* Ti₂NbN₃(0 1 0) (Immm, #71), thickness t = 4.3 Å: RPBE near-Fermi-level density of states (DOS, window half-width ≈ 0.2 eV) 0.589 states/eV per atom